Computed values

With rev-vdW-DF2, we obtain for the reaction CHCHCHC* → CHCHC* + CH* on Ru(10-11) (remark: not checked against measurements) a ΔE<sub>r</sub> (each adsorbed species calculated separately) of -0.50 eV.

With RPBE//rev-vdW-DF2, we obtain for the reaction cyclo[C(CH2CH3)CH2CH2CH2CH]* → cyclo[C(CH2CH3)CH2CH2CHCH]* + H* on Mo(110) (remark: not checked against measurements) a ΔE<sub>r</sub> (each adsorbed species calculated separately) of -0.34 eV.

Calculations on the reaction Al(N(CH3)2)(CH3)* → Al(N(CH3)2)* + CH3* on Al/Sc-terminated Al3Sc(111) with r2SCAN+rVV10//rev-vdW-DF2 (remark: this method puts whole depositions too far uphill) yield a ΔE<sub>r</sub> (each adsorbed species calculated separately) of 0.54 eV.

With r2SCAN+rVV10, we obtain for the reaction [CH3O3S]* + Hf(NMe2)4 → NMe2* + [CH3O3S]Hf(NMe2)3 (Hf(NMe2)4 = tetrakis(dimethylamido)hafnium) at a full inhibitor layer of methanesulfonic acid (bound by MeSO3H + NH2* → CH3SO3* + NH3; 3.4 per nm²), less one molecule per cell, on amorphous Si<sub>3</sub>N<sub>4</sub> with surface densities of 4.3 NH<sub>2</sub> and 4.3 NH per nm² (cell footprint 1.16 nm²) (remark: not checked against measurements; its edge-sharing tetrahedra may be unusually reactive; one patch of a glass that a learned potential made; the separated products may be too high; the slab has a lower form) an E(separated products) − E(separated reactants) of -0.64 eV.

With RPBE//rev-vdW-DF2, we obtain for the reaction Al(CH3CH(CH3)O)(C2H5)2* → Al(CH3CH(CH3)O)(C2H5)* + C2H5* on Al-terminated γ-TiAl(110) (remark: this method puts whole depositions too far uphill) a ΔE<sub>r</sub> (each adsorbed species calculated separately) of -0.27 eV.

With r2SCAN+rVV10//rev-vdW-DF2, we obtain for the elementary step RuCl(CO)* + * → Ru(CO)* + Cl* on RuAl(100) with Al termination (remark: this method puts whole depositions too far uphill) a ΔE<sub>r</sub> (each adsorbed species calculated separately) of 0.09 eV.

Calculations on the reaction Al(C2H5)(Cp)* → Al(C2H5)* + (Cp)* on Al/Ir-terminated IrAl(110) with optB88-vdW//rev-vdW-DF2 (remark: this method puts whole depositions too far uphill) yield a ΔE<sub>r</sub> (each adsorbed species calculated separately) of 0.10 eV.

Calculations on the reaction O-H* + Mo(NMe2)4 → O-Mo(NMe2)3* + HNMe2 (Mo(NMe2)4 = tetrakis(dimethylamido)molybdenum) at a full inhibitor layer of (dimethylamino)trimethylsilane (bound by SiMe3(NMe2) + H* → SiC3H9* + C2H7N; 2.8 per nm²), less one molecule per cell, on amorphous SiO2 with 4.1 OH per nm² (1.45 nm² cell) with rev-vdW-DF2//r2SCAN+rVV10 (remark: not checked against measurements; its electronic state is in doubt; one patch of a glass that a learned potential made; the slab has a lower form) yield a reaction energy from the separated reactants to the adsorbed products of -0.70 eV.

Calculations on the reaction Hf(NEtMe)4 → Hf(NEtMe)3* + NEtMe* (Hf(NEtMe)4 = tetrakis(ethylmethylamido)hafnium) at a full inhibitor layer of ethanol (bound by EtOH → C2H5O* + ½ H2; 4.7 per nm²), less one molecule per cell, on bare copper(111) (cell footprint 1.48 nm²) with r2SCAN+rVV10 (remark: not checked against measurements; a product has no bond to the surface, and might desorb; includes a rearrangement of the surface; the inhibitors move aside, over an unknown barrier) yield a reaction energy from the separated reactants to the adsorbed products of -1.20 eV.

With optB88-vdW//rev-vdW-DF2, we obtain for CH<sub>3</sub>CH(C)NC(CH<sub>3</sub>)N* → CH<sub>3</sub>C(N)N* + CH<sub>3</sub>CHC* on Co(0001) (remark: not checked against measurements) a ΔE<sub>r</sub> (each adsorbed species calculated separately) of -0.10 eV.

Calculations on the reaction Mo(MeCp)(CO)2(NO) → O* + C8H7MoNO2* (Mo(MeCp)(CO)2(NO) = dicarbonyl(methylcyclopentadienyl)(nitrosyl)molybdenum) on bare W(110) (1.13 nm² cell) with r2SCAN+rVV10 (remark: not checked against measurements) yield a reaction energy from the separated reactants to the adsorbed products of -11.29 eV.

With optB88-vdW//rev-vdW-DF2, we obtain for the reaction SiH3Br* → SiH2Br* + H* on Si-terminated tetragonal MoSi2(112) (remark: not checked against measurements) a ΔE<sub>r</sub> (each adsorbed species calculated separately) of -1.09 eV.

Calculations on the elementary step SiH<sub>2</sub>Cl* + * → SiH<sub>2</sub>* + Cl* on CoSi<sub>2</sub>(111) with Si termination with r2SCAN+rVV10//rev-vdW-DF2 (remark: not checked against measurements) yield a ΔE<sub>r</sub> (each adsorbed species calculated separately) of -0.18 eV.

Calculations on the reaction Ni(Me-amd)* + O* → Ni* + CH3NC(CH3)(O)NCH3* on Ni(111) (Me-amd: N,N'-dimethylacetamidinate) with rev-vdW-DF2 (remark: this method puts whole depositions too far uphill) yield a ΔE<sub>r</sub> (each adsorbed species calculated separately) of 1.47 eV.

With optB88-vdW//rev-vdW-DF2, we obtain for the reaction Ir(MeCp)(cod)* + O* → Ir(cyclo[C(CH2)CHCHCHCH])(cod)* + OH* on Ir(211) (cod: 1,5-cyclooctadiene) (remark: this method puts whole depositions too far uphill) a ΔE<sub>r</sub> (each adsorbed species calculated separately) of -0.62 eV.

With HSE06-D3(BJ)//r2SCAN+rVV10, we obtain for the reaction SiH3(g) + H* → SiH4(g) (abstraction by a radical) at a surface Si atom at a step's edge on H-terminated Si(001)-(2×1) with nonrebonded SB steps (cell cross-section 4.73 nm² parallel to the surface) (remark: not checked against measurements) an E(separated products) − E(separated reactants) of -0.56 eV, a reaction energy to the adsorbed product state, referenced to the separated reactants, before desorption of -0.89 eV and an energy needed to release the adsorbed product into the gas phase of 0.33 eV.

With r2SCAN+rVV10//rev-vdW-DF2, we obtain for the reaction hfac* + CH3OH* → Hhfac* + CH3O* on Rh(111) (Hhfac: hexafluoroacetylacetone (enol), hfac: hexafluoroacetylacetonate) (remark: not checked against measurements; the slab's lower magnetic state isn't used) a ΔE<sub>r</sub> (each adsorbed species calculated separately) of -0.16 eV.

Calculations on scission of chemisorbed CH<sub>3</sub>CHC into adsorbed CH<sub>2</sub>CHC and adsorbed H on CsCl-type RuSi(110) with Ru/Si termination with optB88-vdW//rev-vdW-DF2 (remark: not checked against measurements) yield a ΔE<sub>r</sub> (each adsorbed species calculated separately) of 0.46 eV.

Calculations on the reaction O-HfCl3* + H2O → O-HfCl2(OH)* + HCl (co-reactant's ligand exchange; following O-H* + HfCl4 → O-HfCl3* + HCl; the grafted Hf is bonded to two O and one OH of the surface) on hydroxylated monoclinic ZrO2(001), with 7.5 bridging OH per nm² (1.07 nm² cell) with rev-vdW-DF2//r2SCAN+rVV10 (remark: not checked against measurements; other bonds change too) yield an E(separated products) − E(separated reactants) of -0.03 eV, a reaction energy to the adsorbed product state, referenced to the separated reactants, before desorption of -0.54 eV and an energy needed to release the adsorbed product into the gas phase of 0.51 eV.

Calculations on SiH<sub>3</sub>SiH<sub>2</sub>SiH<sub>2</sub>* → SiH<sub>2</sub>SiH<sub>2</sub>* + SiH<sub>3</sub>* on Si-terminated TaSi<sub>2</sub>(10-12) with RPBE//rev-vdW-DF2 (remark: not checked against measurements; an adsorbate has partly split) yield a ΔE<sub>r</sub> (each adsorbed species calculated separately) of -0.74 eV.

With optB88-vdW//rev-vdW-DF2, we obtain for C<sub>2</sub>H<sub>5</sub>* dissociation to CH<sub>3</sub>CH* and H* on NiSi(010) with mixed Ni/Si termination (indexed with b < a < c) (remark: not checked against measurements) a ΔE<sub>r</sub> (each adsorbed species calculated separately) of -0.05 eV.

Calculations on the decomposition CH<sub>2</sub>CHC* → CHCHC* + H* over Si-terminated PtSi(011), indexed with b < a < c with optB88-vdW//rev-vdW-DF2 (remark: not checked against measurements) yield a ΔE<sub>r</sub> (each adsorbed species calculated separately) of 0.45 eV.

With HSE06-D3(BJ)//r2SCAN+rVV10 with a ωB97M-V cluster correction, we obtain for the reaction CH3* + H* → CH4(g) (recombinative desorption) at two neighbouring rebonded atoms at a step's foot (Ge-CH3 and Ge-H) on otherwise Cl-saturated Si(001)(2×1) containing rebonded SB steps (cell cross-section 4.73 nm² parallel to the surface) (remark: not checked against measurements; a state with two lone dangling bonds may have a lower, spin-polarized form) a reaction energy to the adsorbed products, before desorption of 1.37 eV.

With optB88-vdW//rev-vdW-DF2, we obtain for the dissociation of adsorbed CH<sub>3</sub>C(CH)O into adsorbed CH<sub>3</sub>CCH and O on the Al/Rh-terminated RhAl(110) surface (remark: not checked against measurements) a ΔE<sub>r</sub> (each adsorbed species calculated separately) of -0.60 eV.

With optB88-vdW//r2SCAN+rVV10, we obtain for the reaction Mo(MeCp)(CO)2(NO) → Mo(MeCp)(CO)(NO)* + CO (Mo(MeCp)(CO)2(NO) = dicarbonyl(methylcyclopentadienyl)(nitrosyl)molybdenum) on O-covered TiN(111) (1 ML O in the sites the next N layer would occupy), 1/3 of the O carrying H (cell footprint 0.93 nm²) (remark: not checked against measurements) a reaction energy from the separated reactants to the adsorbed products of 0.18 eV, an E(separated products) − E(separated reactants) of 0.50 eV, an energy of the separated products relative to the separated reactants, with surface annealing of 0.38 eV and an energy cost of desorbing the volatile by-product of 0.32 eV.

With rev-vdW-DF2, we obtain for adsorbed AlH(CH<sub>3</sub>)<sub>2</sub>Cl + adsorbed Cu → adsorbed Al(CH<sub>3</sub>)<sub>2</sub>Cl + adsorbed CuH on Al-terminated θ-CuAl<sub>2</sub>(001) (remark: this method puts whole depositions too far uphill; an adsorbate has partly split; the surface itself rearranges) a ΔE<sub>r</sub> (each adsorbed species calculated separately) of -0.05 eV.

Calculations on the reaction Si(nPr)(OMe)3 → Si(nPr)(OMe)2* + OMe* (Si(nPr)(OMe)3 = trimethoxy(propyl)silane) on native oxide of tungsten, modeled as amorphous WO<sub>3</sub> with 4.1 OH per nm² (cell footprint 1.46 nm²) with optB88-vdW//r2SCAN+rVV10 (remark: not checked against measurements; one patch of a glass that a learned potential made) yield a reaction energy from the separated reactants to the adsorbed products of -1.51 eV.

Calculations on the reaction O-H* + (O)2Hf(NEtMe)2* → (O)3Hf(NEtMe)* + HNEtMe (later ligand exchange; following O-H* + Hf(NEtMe)4 → O-Hf(NEtMe)3* + HNEtMe and then O-H* + O-Hf(NEtMe)3* → (O)2Hf(NEtMe)2* + HNEtMe; the grafted Hf is bonded to three O of the surface) on hydroxylated m-HfO<sub>2</sub>(001) (7.6 bridging OH nm⁻²) (cell cross-section 1.06 nm² parallel to the surface) with RPBE//r2SCAN+rVV10 (remark: not checked against measurements; may be largely strain) yield a net reaction energy to the desorbed, separated products of -1.14 eV, a reaction energy to the adsorbed products, before desorption of -1.24 eV and an energy needed to release the adsorbed product into the gas phase of 0.10 eV.

Calculations on the reaction Te (adatom) + Sb (top layer) → Te (top layer) + Sb (adatom) (an adatom's exchange into the top layer) on GaSb(110) surface without adsorbates (cell cross-section 1.58 nm² parallel to the surface) with RPBE//r2SCAN+rVV10 (remark: not checked against measurements) yield a reaction energy ΔE of 0.00 eV.

Calculations on the reaction OH* + CF3COOH → O2CCF3* + H2O (surface group's replacement) on bixbyite In<sub>2</sub>O<sub>3</sub>(111) with a bridging hydroxyl coverage of 3.4 OH/nm² (cell cross-section 1.78 nm² parallel to the surface) with rev-vdW-DF2//r2SCAN+rVV10 (remark: not checked against measurements) yield a reaction energy at the most stable site found, from separated reactants to separated products of -0.93 eV.

With r2SCAN+rVV10//rev-vdW-DF2, we obtain for TaNI* dissociation into TaI* and N* on the N-terminated ε-TaN(10-11) surface (remark: this method puts whole depositions too far uphill) a ΔE<sub>r</sub> (each adsorbed species calculated separately) of 1.04 eV.

Calculations on dissociation of adsorbed C<sub>2</sub>H<sub>2</sub> into adsorbed CHC and an adsorbed H atom on Si-terminated MnP-type RhSi(011) (axes b < a < c) with optB88-vdW//rev-vdW-DF2 (remark: not checked against measurements) yield a ΔE<sub>r</sub> (each adsorbed species calculated separately) of 0.74 eV.